DFT results

Within r²SCAN (VASP, on a learned potential's structure, mesh: 2), P migration along the NH–Si⁴⁺–O path (NH substituting for O) at the Si(110)/SiO2 interface under -3.0% strain (model C, around site 30, Si–O–Si angles of 156° and 147°) is found to have a formation energy relative to the atom in crystalline Si of 4.04 eV and an energy change in the hop of 0.434 eV.